Within PET-OMat-S (machine-learned potential), Al3Au in I4/mmm is found to have a heat of formation of -0.11 eV/atom. NbMoSe2S2 in P3m1 (4 + 4 superlattice) was studied in PBE+D3(BJ), where its heat of formation equals -0.91 eV/atom. Within r2SCAN+rVV10, BaCaClN in R3m is found to have a heat of formation of -1.74 eV/atom. Within revTPSS, CoFeNiPt in Pmmm (remark: doubtful: it includes the strain energy of another functional's geometry) is found to have a heat of formation of -0.15 eV/atom. Se4SnTi in I-4 was studied in SevenNet-0+D3(BJ) (machine-learned potential) (remark: doubtful: it relaxed to a cell whose proportions differ from the given one's by over 8%), where its heat of formation equals -0.65 eV/atom. Within PET-OMat-S (machine-learned potential), NbSbTe8 in P4/m (2 + 2 superlattice) is found to have a heat of formation of -0.14 eV/atom. NZr2 in P42/mnm was studied in GGA-PBEsol, where its heat of formation equals -1.41 eV/atom. Within r2SCAN meta-GGA, NbO8Sc2Ta in Cmmm (superlattice period 2 + 2) is found to have a heat of formation of -3.37 eV/atom. Within MACE-MPA-0 (machine-learned potential), BaHfO6SrZr in P4mm (superlattice period 1 + 1) is found to have a heat of formation of -3.44 eV/atom. Within r2SCAN+rVV10, ordered W0.5Mo0.5Se2 in P-6m2 is found to have a heat of formation of -0.69 eV/atom. Within optB86b-vdW, GeHfSiTi in Pmmm (superlattice period 1 + 1) is found to have a heat of formation of -0.48 eV/atom. Within SCAN, AuPdSn8 in C222 (remark: doubtful: it includes the strain energy of another functional's geometry) is found to have a heat of formation of -0.11 eV/atom. Within GGA-PBEsol, Ge2PdPt in Pmc21 is found to have a heat of formation of -0.51 eV/atom. NaLiAl2S4 in P3m1 (1 + 1 superlattice) was studied in SevenNet-l3i5 (machine-learned potential), where its heat of formation equals -1.06 eV/atom. Br3I3MgSn2 in P-31m (superlattice period 2 + 2) was studied in PET-OMat-S+D3(BJ) (machine-learned potential), where its heat of formation equals -1.08 eV/atom. Within vdW-DF-C09, WVSe2Te2 in P3m1 is found to have a heat of formation of -0.36 eV/atom.